Simulation summary

At the transition-state theory with Eckart tunneling on PW6B95-D3(BJ)//ωB97X-D3(BJ) level, the homogeneous gas-phase silylation step GeCl4 + Si2H6 → GeCl3SiH3 + SiH3Cl (remark: not checked against measurements) shows a log₁₀ of the second-order rate constant (cm³ molecule⁻¹ s⁻¹) in the infinite-pressure limit at 100 °C of -42.7, a log₁₀ of the second-order rate constant (cm³ molecule⁻¹ s⁻¹) in the infinite-pressure limit at 200 °C of -36.7, a log₁₀ of the second-order rate constant (cm³ molecule⁻¹ s⁻¹) in the infinite-pressure limit at 300 °C of -32.7 and a log₁₀ of the second-order rate constant (cm³ molecule⁻¹ s⁻¹) in the infinite-pressure limit at 400 °C of -29.8.